Calculated properties

At the DFT (r2SCAN) level, Li7Ag32AuF40(101) in P2, No. 3 shows an E_surf of 0.47 J/m2.